Calculated properties

[B3LYP-D4/C-PCM] the first transition state in the aqueous oxidation of the Zn-S bond of Zn(OH)(H2O)2-SH (a cluster model of ZnS) by H2O2, 3 further explicit waters, etchant at 1 mol/L, multistep oxidation; at this point: Zn-O forms and H transfer: distance between the central Zn and the leaving S = 2.281 angstrom, imaginary frequency magnitude = 168 cm-1, length of the partially formed Zn-O bond = 2.364 angstrom, angle between the incoming and leaving groups at the reaction center = 95 °